First-principles data

ωB97M-V//ωB97X-D3(BJ) predicts that gaseous MoO(OEt) (name: ethoxooxomolybdenum) has a Mo 5s AO contribution to the excess-electron MO (optimized anion) of 64 %, a Mo 4d AO contribution to the excess-electron MO (optimized anion) of 27 %, an O 2p AO contribution to the excess-electron MO (optimized anion) of 5 % and a r.m.s. radius of the attached electron's orbital in the geometry-optimised anion of 2.2 Å.